monoclinic (P21/c) Hf0.5Zr0.5O2 with Sr on 3.12% of the cation sites and compensating vacancies on 1.56% of the O sites (clamped to the polar phase's (111) plane at +1% biaxial strain, in its own lowest orientation, one quasi-random Zr16Hf15SrO63 cell) was studied in LDA (remark: not checked against measurements), where its energy relative to the polar Pca21 film equals 28.6 meV per formula unit.